Calculations on AgCuI2 (space group Pmn21) with r2SCAN+rVV10 yield an a-axis hole mass mh,a of 0.65 m_e, a hole effective mass along [001] of 1.0 m_e and a hole effective mass along [010] of 1.8 m_e.